crystal	case	theory	remark	As 3d core-level shift relative to the perfect crystal [eV]	initial-state contribution to the As 3d core-level shift relative to the perfect crystal [eV]	final-state relaxation contribution to the As 3d BE shift from the perfect-lattice value [eV]
cubic GaAs	complex formed by a Zn dopant on a Ga site and an interstitial Li atom (Zn_Ga–Li_i), charge 0, atom: As with 3 Ga at 2.45 to 2.47 Å, 1 Li at 2.46 Å and 1 Zn at 2.50 Å, 2.5 Å from the defect	r2SCAN ΔSCF	such values missed their lab check; one k-point can split like atoms by about 0.3 eV	-0.14	-0.15	0.01